## MoNi9As2 in P4/mmm, ε_biax = +2.4% in the (110) plane
r²SCAN results
unit-cell edge length a: 3.565 Å
unit-cell edge length c: 11.08 Å
mass per unit volume: 9.134 g/cm^3
average nearest-neighbor distance: 2.466 Å
shortest bond length from Ni to its first coordination sphere: 2.466 Å
longest Ni bond length in the first coordination shell: 2.646 Å